Computed values

At the DFT (r2SCAN) level, Y on Ta's site in TaSi2 (P6222) (remark: not checked against measurements) shows a solution energy (against bulk Y and bulk Ta) of 1.66 eV.